Calculated properties

Crystal; Symmetry; Functional; Result; observed
tetragonal Cs4Au2O; I-42m; r2SCAN+rVV10; "density 5.90 g/cm3; decomposition energy ΔEd (compound minus competing phases) 90 meV/atom; cohesive energy 2.57 eV per atom"; -
hexagonal SrMgO2; P6_3/mmc; PBE; "density 4.53 g/cm3; decomposition energy ΔEd (compound minus competing phases) 203 meV/atom; cohesive energy 4.84 eV per atom"; -
tetragonal Hf2W2SiH5; P4/nmm; r²SCAN; "density 12.82 g/cm3; decomposition energy ΔEd (compound minus competing phases) 48 meV/atom; cohesive energy 4.82 eV per atom; total DOS at the Fermi energy 0.15 per eV per atom"; -
monoclinic CaVF5; C2/c; r2SCAN+U; "density 3.04 g/cm3; decomposition energy ΔEd (compound minus competing phases) -2 meV/atom"; -
tetragonal TiNb4; I4/m; r²SCAN; "density 7.80 g/cm3; decomposition energy ΔEd (compound minus competing phases) 32 meV/atom; cohesive energy 6.05 eV per atom; total DOS at the Fermi energy 1.49 per eV per atom"; -
tetragonal Cs2Cd3Te4; P4_2/nnm; r2SCAN+rVV10; "density 5.49 g/cm3; decomposition energy ΔEd (compound minus competing phases) 19 meV/atom; cohesive energy 2.58 eV per atom"; Cs2Cd3Te4 (phase not stated): density 5.54 g/cm³
tetragonal NiIr5Cu4; P4/n; PBE; "density 15.98 g/cm3; decomposition energy ΔEd (compound minus competing phases) 64 meV/atom; cohesive energy 5.49 eV per atom; total DOS at the Fermi energy 0.87 per eV per atom"; -
Ca2GaAs; Cmcm; r²SCAN; "density 3.38 g/cm3; decomposition energy ΔEd (compound minus competing phases) 193 meV/atom; cohesive energy 3.35 eV per atom; total DOS at the Fermi energy 0.49 per eV per atom"; -
ThTi2N4; Pm; r²SCAN; "density 6.97 g/cm3; cohesive energy 6.50 eV per atom"; -
hexagonal CeCuP; P6_3/mmc; r²SCAN; "density 6.78 g/cm3; decomposition energy ΔEd (compound minus competing phases) 96 meV/atom; cohesive energy 4.83 eV per atom; total DOS at the Fermi energy 0.90 per eV per atom"; -
cubic BiIrS; P2_13; r2SCAN+D3; "density 12.34 g/cm3; decomposition energy ΔEd (compound minus competing phases) -54 meV/atom"; density 12.41 g/cm³ (pyrite type, 298 K, ordered, X-ray density)
orthorhombic lead sulphite; Pnma; r²SCAN; "density 6.43 g/cm3; decomposition energy ΔEd (compound minus competing phases) 98 meV/atom; cohesive energy 4.26 eV per atom"; density 6.468 g/cm³
monoclinic Gd5Ru2O12; C2/m; r²SCAN; "density 7.59 g/cm3; decomposition energy ΔEd (compound minus competing phases) -29 meV/atom; cohesive energy 6.44 eV per atom"; -
ZnAl2Te4; C2/m; r2SCAN+rVV10; "density 4.68 g/cm3; decomposition energy ΔEd (compound minus competing phases) 53 meV/atom; cohesive energy 3.24 eV per atom"; ZnAl2Te4 (phase not stated): density 4.95 g/cm³
monoclinic K2LiFeCl6; P2_1/c; r2SCAN+U+rVV10; "density 2.51 g/cm3; decomposition energy ΔEd (compound minus competing phases) 37 meV/atom"; -
K2NiF4-type Rb2MgF4; I4/mmm; r²SCAN; "density 3.98 g/cm3; decomposition energy ΔEd (compound minus competing phases) -18 meV/atom; cohesive energy 4.33 eV per atom"; -
tetragonal TaVO4; I4_1md; r2SCAN+rVV10; "density 7.47 g/cm3; decomposition energy ΔEd (compound minus competing phases) -37 meV/atom; cohesive energy 7.10 eV per atom"; -
trigonal LiVO2; P3m1; r2SCAN+U; "density 3.84 g/cm3; decomposition energy ΔEd (compound minus competing phases) 40 meV/atom"; LiVO2 (R-3m): density 4.4 g/cm³
triclinic MgVO3; P-1; PBE; "density 4.03 g/cm3; decomposition energy ΔEd (compound minus competing phases) 66 meV/atom; cohesive energy 5.74 eV per atom; total DOS at the Fermi energy 0.27 per eV per atom"; -
Ga2S3; Cmc21; r²SCAN; "density 3.77 g/cm3; cohesive energy 3.65 eV per atom"; "Ga2S3 (Cc): cohesive energy 3.92 eV per atom (heats of formation); Ga2S3 (monoclinic, wurtzite superstructure, Cc): density 3.77 g/cm³"
Cs2PdO2; Immm; PBE; "density 6.38 g/cm3; decomposition energy ΔEd (compound minus competing phases) 79 meV/atom; cohesive energy 3.15 eV per atom"; -
I-copper tungsten selenide; -; r²SCAN; "density 5.99 g/cm3; decomposition energy ΔEd (compound minus competing phases) -33 meV/atom; cohesive energy 4.10 eV per atom"; -
monoclinic Cs2MnO3; C2/c; r2SCAN+U; density 5.16 g/cm3; -
cubic Pd2MnPb; Fm-3m; r²SCAN; "density 11.41 g/cm3; decomposition energy ΔEd (compound minus competing phases) 106 meV/atom; cohesive energy 3.87 eV per atom; total DOS at the Fermi energy 0.45 per eV per atom"; -